Computed values

Nb3Pd2 (101) (I4/mmm) (film thickness 11.0 Å) was studied in SevenNet-l3i5 (machine-learned potential), where its γ_surf equals 1.80 J m⁻².
Within r²SCAN, half-Heusler NbCoGe (110) (film thickness 14.0 Å) is found to have a γ_surf of 2.66 J m⁻².
Within r2SCAN+SOC, the (110) surface of TiPt2Al (P4/mmm) (4.0 Å film) (remark: doubtful: it includes the strain energy of another functional's geometry) is found to have a γ_surf of 1.87 J m⁻².
Within GGA-PBEsol, KGdTe4 (100) (P4/nbm) (film thickness 6.7 Å) is found to have a γ_surf of 0.44 J m⁻².
Within PET-OMAD-S (machine-learned potential), CuSiAsS (11-20) (R3m) (film thickness 9.4 Å) is found to have a γ_surf of 0.59 J m⁻².
Within r²SCAN, Ta5Pd (010) (Cmmm) (film thickness 6.7 Å) is found to have a γ_surf of 2.98 J m⁻².
Cs2AuMnBr6 (100) (I4/mmm) (film thickness 11.6 Å) was studied in r²SCAN, where its γ_surf equals 0.13 J m⁻².
Within WC, SnS (100) (I4/m) (film thickness 5.5 Å) (remark: doubtful: it includes the strain energy of another functional's geometry) is found to have a γ_surf of 0.11 J m⁻².
Mo2Rh2Pt5 (100) (C2/m) (film thickness 12.4 Å) was studied in HSE (remark: doubtful: it includes the strain energy of another functional's geometry), where its γ_surf equals 2.31 J m⁻².
Within GGA-PBEsol, the (11-20) surface of Ta2NbCN2 (P3m1) (8.9 Å film) is found to have a γ_surf of 3.18 J m⁻².
Within HSE, beta-W (311) (film thickness 5.9 Å) (remark: doubtful: it includes the strain energy of another functional's geometry) is found to have a γ_surf of 4.03 J m⁻². When W (Im-3m) is measured, the mean surface energy is 2.8 J/m² (solid-vapor surface).
Within GGA-PBEsol, Au4Ag4Sn (110) (I4/mmm) (film thickness 12.6 Å) is found to have a γ_surf of 1.20 J m⁻².
CaRu4Sn6 (001) (I-42m) (film thickness 14.7 Å) was studied in r2SCAN+SOC, where its γ_surf equals 1.47 J m⁻².
Within GGA-PBEsol, the (11-20) surface of La2Ag2SiSn (P3m1) (7.0 Å film) is found to have a γ_surf of 1.18 J m⁻².
Sr5Ca (010) (Pmmn) (film thickness 6.2 Å) was studied in r²SCAN, where its γ_surf equals 0.45 J m⁻².
The (101) surface of Rh4CoAl5 (P4/mmm) (11.6 Å film) was studied in r2SCAN+rVV10, where its γ_surf equals 3.12 J m⁻².
Within HSE, SrMg2In6 (100) (Immm) (film thickness 6.7 Å) (remark: doubtful: it includes the strain energy of another functional's geometry) is found to have a γ_surf of 0.65 J m⁻².
Within rev-vdW-DF2, La2STe2 (110) (Cmc2_1) (film thickness 8.7 Å) (remark: doubtful: it includes the strain energy of another functional's geometry) is found to have a γ_surf of 0.79 J m⁻².
Within r²SCAN, ordered In0.4Al0.6P (11-20) (R3m) (film thickness 6.0 Å) is found to have a γ_surf of 0.91 J m⁻².
IrCo6Ni5 (001) (Immm) (film thickness 5.2 Å) was studied in PET-OMat-S (machine-learned potential), where its γ_surf equals 2.50 J m⁻².
MgBe2Zn2S5 (11-20) (R3m) (film thickness 7.3 Å) was studied in HSE, where its γ_surf equals 0.39 J m⁻².
Within optB88-vdW, Pt2Ag (10-10) (P-3m1) (film thickness 11.9 Å) (remark: doubtful: it includes the strain energy of another functional's geometry) is found to have a γ_surf of 1.69 J m⁻².
NiAuIn4 (101) (P4/mmm) (film thickness 14.6 Å) was studied in BEEF-vdW (remark: doubtful: it includes the strain energy of another functional's geometry), where its γ_surf equals 0.61 J m⁻².
Within MACE-MPA-0 (machine-learned potential), the (001) surface of PbO2 (Pnnm) (8.5 Å film) (remark: doubtful) is found to have a γ_surf of 1.22 J m⁻².
The (0001) surface of Hf6In2N (P-3m1) (10.2 Å film) was studied in r²SCAN, where its γ_surf equals 1.88 J m⁻².
LaScTiIr2 (100) (I-4m2) (film thickness 8.5 Å) was studied in TM (remark: doubtful: it includes the strain energy of another functional's geometry), where its γ_surf equals 1.62 J m⁻².
Within GGA-PBEsol, La3Rh2PtSn3 (10-10) (P-62m) (film thickness 12.9 Å) is found to have a γ_surf of 1.19 J m⁻².
Mg6Ga5Al (001) (Immm) (film thickness 6.4 Å) was studied in r²SCAN, where its γ_surf equals 0.71 J m⁻².
SrNiGe2 (11-20) (R-3m) (film thickness 4.0 Å) was studied in LDA (remark: doubtful: it includes the strain energy of another functional's geometry), where its γ_surf equals 1.21 J m⁻².
The (110) surface of MoRu2Al (P4/mmm) (8.4 Å film) was studied in r²SCAN, where its γ_surf equals 2.66 J m⁻².
Within LDA, FrAgS (100) (Cmcm) (film thickness 10.7 Å) (remark: doubtful: it includes the strain energy of another functional's geometry) is found to have a γ_surf of 0.19 J m⁻².
IrCoGe4 (101) (P4/mmm) (film thickness 6.6 Å) was studied in BLYP (remark: doubtful: it includes the strain energy of another functional's geometry), where its γ_surf equals 0.33 J m⁻².